Computed values

At the DFT-PBEsol level, Bi2S2Se [Immm] (remark: doubtful) shows a CBM effective mass of 0.16 m₀.
At the DFT (r2SCAN) level, Cu2HgSiSeSTe2 [Cm] shows a CBM effective mass of 0.16 m₀.
At the rVV10 level, a freestanding sheet of Bi2Te3 (bismuth telluride) [Pnma] (2 layers thick) (remark: doubtful) shows a CBM effective mass of 0.15 m₀.
At the DFT (r2SCAN) level, FrAsH [C2/m] shows a CBM effective mass of 0.34 m₀.
According to DFT (LDA), a freestanding sheet of RhTeBr [C2/m] (2 layers thick) has a CBM effective mass of 0.31 m₀.
According to DFT-PBEsol, LaBi3In4O12 [Pm] has a CBM effective mass of 0.97 m₀.
According to optPBE-vdW, InAl3AsSb3 [Cm] has a CBM effective mass of 0.08 m₀.
According to DFT (r2SCAN), CsCdTlCl6 [P312] has a CBM effective mass of 1.22 m₀.
At the r²SCAN+rVV10+SOC level, Zn5SSe3Te [R3m] shows a CBM effective mass of 0.13 m₀.
According to optB88-vdW, Hf2S3Se [Pm] has a CBM effective mass of 0.55 m₀.
According to DFT-PBEsol, Cs2PtF4Cl2 [I4/mmm] has a CBM effective mass of 0.93 m₀.
At the DFT (r2SCAN) level, Cu4SiGeS6 [P1] shows a CBM effective mass of 0.23 m₀.